Computed values

Formula & Symmetry & Case & Theory & Result \\
\hline
TiSi2O6 & Pbcn & - & hybrid DFT (HSE06) & calculated band-gap energy 5.20 eV \\
Ca$_{10}$As$_{2}$S$_{7}$ & No. 12 & (31$\bar{5}$) surface & DFT (r2SCAN) & surface formation energy 0.58 J m⁻² \\
BeGaAsTe & No. 160 & - & G0W0 with spin-orbit coupling & calculated band-gap energy 1.80 eV \\
NaGaGeSe4 & I-4 & - & r²SCAN+rVV10 & heat of formation -0.70 eV per atom \\
Pb$_{3}$Se$_{2}$S & No. 63 & - & r²SCAN+rVV10 & calculated E$_{g}$ (direct) 1.21 eV \\
BeZnSi$_{2}$As$_{4}$ & No. 82 & - & hybrid DFT (HSE06) & heat of formation -0.27 eV per atom \\
ZrMnGe & No. 129 & - & DFT (r2SCAN) & maximum local moment m$_{max}$ 3.66 μB; saturation magnetization 0.79 T; unsigned degree of spin polarisation at E$_{F}$ 6 %; lowest energy among non-FM spin configurations, referenced to FM 11 meV per magnetic atom \\
HfTa$_{2}$Co$_{9}$ & No. 166 & - & DFT (r2SCAN) & mean atomic volume 12.2 Å3/atom \\
VMo7PdAu3 & C2/m & - & DFT (r2SCAN) & heat of formation 0.03 eV per atom \\
Ba$_{13}$Au$_{14}$As$_{14}$ & No. 147 & - & DFT (r2SCAN) & heat of formation -1.02 eV per atom \\
Tc$_{5}$Ge$_{2}$As$_{5}$ & No. 118 & - & r²SCAN+rVV10 & maximum local moment m$_{max}$ 0.50 μB; saturation magnetization 0.12 T; unsigned degree of spin polarisation at E$_{F}$ 69 %; lowest energy among non-FM spin configurations, referenced to FM 7 meV per magnetic atom \\
CaCu4Al & Cmmm & - & DFT (r2SCAN) & crystal density 5.79 g/cm^3; formation energy ΔE$_{cp}$ relative to the most competing phases 0 meV atom⁻¹; atomization energy per atom 3.75 eV per atom; N(E$_{F}$) 0.46 per eV per atom \\